Simulation summary

Sr2Si3 (Cmcm) | HSE12s | calculated band-gap energy: 0.00 eV
Pt4CoCuAl6 (I4/mmm) | r2SCAN | calculated band-gap energy: 0.00 eV
(110)-oriented Al4NiRh2Ru surface (P4mm, no. 99), slab thickness = 10.5 Å | HSE06 | calculated band-gap energy: 0.00 eV
(100)-oriented Pd8Nb surface (I4/mmm, no. 139), slab thickness = 12.4 Å | HSE06 | calculated band-gap energy: 0.00 eV
(10-10)-oriented OsZrAs surface (P-62m, no. 189), slab thickness = 22.7 Å | rev-vdW-DF2 | calculated band-gap energy: 0.00 eV; vs experiment: bulk OsZrAs (C22 (Fe2P type), P-62m): band gap = 0 eV (a metal, no gap)
VS2 (Cmce, no. 64), isolated sheet, 1 ML | LDA | calculated band-gap energy: 0.00 eV
(100)-oriented Mo3Ta surface (C2/m, no. 12), slab thickness = 6.3 Å | r2SCAN | calculated band-gap energy: 0.00 eV
Y3Rh2PdIn3 (P-62m), (10-10) surface, 12.9 Å film | rev-vdW-DF2 | calculated band-gap energy: 0.00 eV
Al5Cu3IrRu (Cm, no. 8) | HSE06 | calculated band-gap energy: 0.00 eV
CuSrGe (P63/mmc, no. 194) | HISS | calculated band-gap energy: 0.00 eV
Pt2MgSi2 (C2/m, no. 12) | HISS | calculated band-gap energy: 0.00 eV
(100)-oriented Ag2B2SSe3 surface (C2, no. 5), slab thickness = 4.5 Å | vdW-DF-cx | calculated band-gap energy: 1.06 eV
Ga2ZnRuSc4 (R-3m, no. 166) | HSE06 | calculated band-gap energy: 0.00 eV
Ga3Al2P4Sb (Imm2) | r²SCAN+rVV10 | calculated band-gap energy: 1.02 eV
PtAg (P-3m1), (0001) surface, 9.5 Å film | HSE06 | calculated band-gap energy: 0.00 eV
Ga3NAsSb (Cm, no. 8) | PBEsol | calculated band-gap energy: 0.00 eV
(110)-oriented SnRu2Mn surface (Fm-3m, no. 225), slab thickness = 4.3 Å | PBEsol+DMFT (remark: not the ground state) | calculated band-gap energy: 0.00 eV
ordered W0.2Mo0.8Se2 (Cm, no. 8), isolated sheet, 1 ML | LDA | calculated band-gap energy: 1.50 eV; vs experiment: bulk W0.2Mo0.8Se2 (alloy, P63/mmc): smallest direct gap = 1.55 eV (single crystal, 300 K, A exciton transition energy, exciton binding not added, piezoreflectance)
Rb2Ga2Se3S (P1) | HSE06 | calculated band-gap energy: 3.51 eV
CsKLiSb (P21/m) | r2SCAN | calculated band-gap energy: 1.51 eV
MoRh2O6 (P42/mnm, no. 136) | PBEsol+DMFT | calculated band-gap energy: 0.37 eV
NiSrSe2 (Cmcm, no. 63) | HSE06 | calculated band-gap energy: 1.11 eV
Sc4Bi2O (I4/mmm), (100) surface, 10.7 Å film | HSE06 | calculated band-gap energy: 0.00 eV
SnPbTe2 (P4/mmm, no. 123) | LDA (VWN) (remark: doubtful: the gap is so narrow that the bands may be crossed or inverted) | calculated band-gap energy: 0.06 eV
Sc2CF2 (R-3m, no. 166), isolated sheet, 3-layer stack | rev-vdW-DF2 | calculated band-gap energy: 0.98 eV
LiNa3B4C4 (P-6m2, no. 187) | r2SCAN | calculated band-gap energy: 0.29 eV
MoMgN2 (P63/mmc, no. 194) | r2SCAN | calculated band-gap energy: 0.84 eV
Hf2PdCu2 (P4/mbm), (100) surface, 6.8 Å film | HSE06 | calculated band-gap energy: 0.00 eV
AuPd5 (P4/mmm, no. 123) | PBEsol+DMFT | calculated band-gap energy: 0.00 eV
(010)-oriented Al2GaB2N5 surface (Imm2, no. 44), slab thickness = 14.3 Å | HSE06 | calculated band-gap energy: 3.12 eV
NaLi3S4 (C222) | optB88-vdW | calculated band-gap energy: 1.47 eV
Ag2GaAl4 (R-3m), (11-20) surface, 7.5 Å film | MS-PBEl | calculated band-gap energy: 0.00 eV